DFT results

Task: estimate the GGA-PBEsol result for wurtzite AlN carrying Zn on the cation sublattice at 8.33% site occupancy and O on the anion sublattice at 8.33% site occupancy (σ = 0, monodomain, single SQS configuration, Al44Zn4N44O4) (remark: not checked against measurements).
Answer: 33 component of the piezoelectric stress tensor e 1.52 C/m², 31 component of the piezoelectric stress tensor e -0.58 C/m², 15 component of the piezoelectric stress tensor e -0.34 C/m² and e31,f -1.05 C/m²

Q: What does GGA-PBEsol give for wz-AlN with a cation-site In concentration of 16.7% ((0001) growth plane, -3% biaxial strain, one quasi-random Al40In8N48 simulation cell, free of domain walls) (remark: not checked against measurements)?
A: The 33 component of the piezoelectric stress tensor e is 0.93 C/m², the 31 component of the piezoelectric stress tensor e is -0.79 C/m², the 15 component of the piezoelectric stress tensor e is -0.58 C/m² and the e31,f is -1.04 C/m².